Computed values

formula & system & functional & remark & energy of the conduction valley at 0.21 of the way from Γ to Z relative to the band edge (undoped host) [eV] & change on doping in the energy of the conduction valley at 0.21 of the way from Γ to Z relative to the band edge [eV] & energy of the conduction valley at R relative to the band edge (undoped host) [eV] & change on doping in the energy of the conduction valley at R relative to the band edge [eV] \\
\hline
InAlP$_{2}$ (P-4m2) with O replacing 1.56% of the P atoms, i.e. 3.4×10²⁰ O atoms per cm³ & ordered-alloy model without spin-orbit coupling, periodic arrangement of neutral dopant atoms, undoped bulk r2SCAN cell dimensions & DFT-r2SCAN & not checked against measurements & 0.134 & -0.009 & 0.267 & 0.013 \\
P-4m2 phase of InAlP$_{2}$ with cadmium substituted for 3.12% of its indium atoms (3.4×10²⁰ dopants per cm³) & ordered-alloy model without spin-orbit coupling, periodic arrangement of neutral dopant atoms, undoped bulk r2SCAN cell dimensions & LAK on r2SCAN geometries & not checked against measurements & 0.137 & -0.001 & 0.323 & -0.002 \\